Simulation summary

Pt(111)/Pca2_1-Hf0.5Zr0.5O2(111)/Pt(111) junction in short circuit, 6 cation planes thick, ordered alloy, fcc Pt strained to fit the film, abrupt single-domain model, polarization counted from cubic fluorite, with 1/2 O removed for each outermost cation at its top interface, polarized away from the top interface | PBEsol on r2SCAN+rVV10 geometries (remark: not checked against measurements; an electrode reconstructed in the reference capacitor; includes any change in the interface's reconstruction) | uncorrected ΔE_red (stoichiometric → reduced interface, vs. O2 at 0 K): 2.35 eV per O removed